Simulation summary

compound	space group	theory	atomic volume [Å³ per atom]
V2Sb	#139	vdW-DF-C09	16